{"compound": "hexagonal Na3Sr3Sb2Bi", "space_group": "P-62m, No. 189", "method": "DFT-PBEsol", "VRH shear modulus G [GPa]": 22.26, "Young's modulus (Voigt–Reuss–Hill average) [GPa]": 53.65, "elastic stiffness constant C11 [GPa]": 54.50, "elastic stiffness constant C12 [GPa]": 13.89, "elastic stiffness constant C13 [GPa]": 18.24}